Simulation summary

Within PBE0-D3(BJ)/SMD//B3LYP-D4 with 12 explicit outer waters, the aqueous half-reaction [Ir(NH3)6]⁴⁺ + e⁻ ⇌ [Ir(NH3)6]³⁺ (remark: the method's mean absolute error on like measurements is 0.19 V) is found to have a standard reduction potential E° versus the standard hydrogen electrode of 2.47 V. Within ωB97M-V/C-PCM//B3LYP-D4 with no outer waters and a literature proton hydration energy, the electrode reaction [Fe(C2O4)(H2O)4]⁺ + e⁻ = [Fe(C2O4)(H2O)4] in aqueous solution (ligand, in any protonation state: oxalate) (remark: the same calculation in ωB97M-V/SMD missed its lab check) is found to have a standard reduction potential E° versus the standard hydrogen electrode of 1.37 V. Within r2SCAN-D4/SMD//B3LYP-D4 with no outer waters, the aqueous half-reaction [MoOF3(OH)(H2O)] + H⁺ + e⁻ ⇌ [MoOF3(H2O)2] (remark: the same calculation in ωB97M-V/SMD missed its lab check; the method's mean absolute error on like measurements is 0.26 V) is found to have a standard reduction potential E° versus the standard hydrogen electrode of 0.19 V. the aqueous half-reaction [SnF(OH)3(H2O)2] + 2 H⁺ + 2 e⁻ ⇌ [SnF(OH)(H2O)2] + 2 H2O was studied in ωB97M-V/C-PCM//B3LYP-D4 with no outer waters (remark: the same calculation in ωB97M-V/SMD missed its lab check), where its standard reduction potential E° versus the standard hydrogen electrode equals 0.30 V. the aqueous half-reaction [RuF3(OH)(H2O)2] + e⁻ ⇌ [RuF3(OH)(H2O)2]⁻ was studied in ωB97M-V/C-PCM//B3LYP-D4 with no outer waters and a literature proton hydration energy (remark: the same calculation in ωB97M-V/SMD missed its lab check), where its standard reduction potential E° versus the standard hydrogen electrode equals 0.67 V. the aqueous half-reaction [Ce(C3H3O4)(OH)(H2O)6]²⁺ + H2O + e⁻ ⇌ [Ce(C3H2O4)(H2O)8]⁺ (ligand, in any protonation state: malonate) was studied in r2SCAN-D4/SMD//B3LYP-D4 with no outer waters and a literature proton hydration energy (remark: the same calculation in ωB97M-V/SMD missed its lab check; the method's mean absolute error on like measurements is 0.26 V; Ce's f orbital was held fixed, which can move it by several kJ/mol), where its standard reduction potential E° versus the standard hydrogen electrode equals 0.85 V. Within r2SCAN-D4/SMD//B3LYP-D4 with no outer waters, the half-cell reaction [Ti(OH)3(H2O)3]⁺ + H⁺ + e⁻ → [Ti(OH)2(H2O)4]⁺ in water (remark: the same calculation in ωB97M-V/SMD missed its lab check; the method's mean absolute error on like measurements is 0.26 V) is found to have a standard reduction potential E° versus the standard hydrogen electrode of -0.71 V. Within ωB97M-V/C-PCM//B3LYP-D4 with no outer waters, the aqueous half-reaction [Cr(OH)(H2O)5]²⁺ + H⁺ + e⁻ ⇌ [Cr(H2O)6]²⁺ (remark: the same calculation in ωB97M-V/SMD missed its lab check) is found to have a standard reduction potential E° versus the standard hydrogen electrode of 0.44 V. the aqueous half-reaction [VO(OH)2(H2O)2] + H2O + H⁺ + e⁻ ⇌ [V(OH)3(H2O)3] was studied in ωB97M-V/C-PCM//B3LYP-D4 with no outer waters (remark: the same calculation in ωB97M-V/SMD missed its lab check), where its standard reduction potential E° versus the standard hydrogen electrode equals 0.21 V. the aqueous half-reaction [CrF(H2O)5]²⁺ + e⁻ ⇌ [CrF(H2O)5]⁺ was studied in ωB97M-V/SMD//B3LYP-D4 with no outer waters and a literature proton hydration energy (remark: this method missed its lab check; the method's mean absolute error on like measurements is 0.49 V), where its standard reduction potential E° versus the standard hydrogen electrode equals 0.03 V. the aqueous half-reaction [Sb(OH)4(H2O)2]⁺ + 2 H⁺ + 2 e⁻ ⇌ [Sb(OH)2(H2O)2]⁺ + 2 H2O was studied in r2SCAN-D4/SMD//B3LYP-D4 with 12 explicit outer waters (remark: the method's mean absolute error on like measurements is 0.30 V), where its standard reduction potential E° versus the standard hydrogen electrode equals 0.54 V. Within ωB97M-V/C-PCM//B3LYP-D4 with no outer waters and a literature proton hydration energy, the aqueous half-reaction [CeCl(H2O)7]³⁺ + e⁻ ⇌ [CeCl(H2O)7]²⁺ (remark: the same calculation in ωB97M-V/SMD missed its lab check) is found to have a standard reduction potential E° versus the standard hydrogen electrode of 3.26 V.